PET-MAD-S 1.6 (machine-learned potential) predicts that Bi3GaSe2Te4 in No. 44 has a lowest zone-center optical phonon frequency (negative if imaginary) of -58.58 cm-1.
HSE06 gives CoLiC4O4 in No. 215 (at 6 GPa) a computed electronic band gap of 5.59 eV.
MS2 gives Mg4KAs3 in No. 166 a volume per atom of 25.0 Å3/atom.
HSE06 gives AgBa4P in No. 10 (remark: doubtful: it includes the strain energy of another functional's geometry) a ΔHf of -0.51 eV atom⁻¹.
HSE06+BSE predicts that krypton in No. 225 has a median energy of optical transitions of 10.10 eV.
HSE06 predicts that pyrite-type GeN2 in No. 205 (-3% uniaxial strain along [111]) has a strong-absorption onset (α = 10 μm⁻¹) of 5.350 eV, a R(589 nm) of 16.82 %, a real refractive index (589 nm) of 2.391, an extinction coefficient k at 589 nm of 0.000, a real refractive index (193 nm) of 2.980 and an extinction coefficient k at 193 nm of 0.348.
r²SCAN gives BaSbAs in No. 11 (+0.5% uniaxial strain along [001]) a strain energy per atom of 0.107 meV/atom and a uniaxial normal stress (compression negative) of 0.242 GPa.
GGA-PBEsol gives SnPb4S4Te in No. 107 (+0.5% uniaxial strain along [100]) (remark: doubtful) a me* of 0.17 m_e.
PBEsol+D3(BJ) predicts that C5H10CdN4O4S2 in P212121 (remark: doubtful) has a hole eff. mass (directional harmonic avg.) of 6.088 m_e.
GGA-PBEsol gives Ni3V2 in No. 63 a longitudinal sound velocity vl (polycrystalline) of 6.281 km s⁻¹, a polycrystalline shear wave velocity of 3.100 km s⁻¹ and a Debye temperature derived from elastic moduli of 461.7 K.
r²SCAN predicts that Pd4In3 in R-3 (+2.25% uniaxial strain along [1-100]) has a density of states within about 0.4 eV of the Fermi energy of 0.349 states/eV per atom, a strain energy per atom of 1.455 meV/atom and a uniaxial normal stress (compression negative) of 0.409 GPa.
rVV10 gives molybdenum diselenide in No. 12 (at 0.5 GPa) a volume per atom of 21.4 Å3/atom.
LDA gives Pb2SrTe3 in No. 71 a hole eff. mass (directional harmonic avg.) of 0.152 m_e, a shear modulus (VRH average) of 24.62 GPa, a VRH Young's modulus of 62.94 GPa, a Poisson's ratio (Voigt–Reuss–Hill average) of 0.278 and a longitudinal sound velocity vl (polycrystalline) of 3.317 km s⁻¹.
MACE-MPA-0 (machine-learned potential) gives Au3PdZr2 in No. 99 an incompressibility of 150 GPa.
TPSS predicts that Cs3KAg2As2 in Pm (on the lattice of Cs3KAg2P2) (remark: doubtful) has a me* of 0.45 m_e.
HSE06 predicts that GaSc4C2Sb in No. 187 has a density of states within about 0.2 eV of the Fermi energy of 0.196 states/eV per atom, a shear modulus (VRH average) of 70.75 GPa, a VRH Young's modulus of 172.6 GPa, a second-order elastic constant C11 of 208.2 GPa, a second-order elastic constant C12 of 67.06 GPa and a second-order elastic constant C13 of 39.31 GPa.